| crystal | space group | case | theory | remark | ΔEB(C 1s) w.r.t. perfect bulk (initial-state approx., 1 atom, 1.6 Å from defect center) [eV] | mean initial-state C 1s binding energy shift of 2 atoms at 2.4 Å from the defect centre, relative to the pristine crystal [eV] | ΔEB(C 1s) w.r.t. perfect bulk (initial-state approx., 1 atom, 2.8 Å from defect center) [eV] | mean initial-state C 1s binding energy shift of 2 atoms at 3.0 Å from the defect centre, relative to the pristine crystal [eV] | ΔEB(C 1s) w.r.t. perfect bulk (initial-state approx., 1 atom, 3.5 Å from defect center) [eV] | ΔEB(C 1s) w.r.t. perfect bulk (initial-state approx., 1 atom, 3.8 Å from defect center) [eV] |
|---|---|---|---|---|---|---|---|---|---|---|
| 4H-SiC | P63mc | O-O pair (O(i)–O(i)), 4H, q = -2 | r2SCAN meta-GGA | such values missed their lab check | -0.27 | -1.36 | -1.41 | -1.25 | -1.12 | -0.87 |